Simulation summary

bare Cu(111), reaction PhPO3H2 → C6H6O3P* + H* (by O-H scission; PhPO3H2 = phenylphosphonic acid), 0.88 nm² cell; r2SCAN+rVV10; O-H distance at the transition state (a bond that the reaction breaks): 1.40 Å; lower bound on the transition state's imaginary frequency: 1166 cm-1; zero-point correction to the transition-state energy (relative to the separated reactants): -0.21 eV
bare Ru(0001), reaction HCOOH → O2CH* + H* (by O-H scission), 1.01 nm² cell; r2SCAN+rVV10; O-H distance at the transition state (a bond that the reaction breaks): 1.43 Å; lower bound on the transition state's imaginary frequency: 911 cm-1; zero-point correction to the transition-state energy (relative to the separated reactants): -0.20 eV
bare Co(0001), reaction BuPO3H2 → O2P(OH)Bu* + H* (by O-H scission; BuPO3H2 = butylphosphonic acid), 1.47 nm² cell; r2SCAN+rVV10; O-H distance at the transition state (a bond that the reaction breaks): 1.31 Å; lower bound on the transition state's imaginary frequency: 1201 cm-1; zero-point correction to the transition-state energy (relative to the separated reactants): -0.19 eV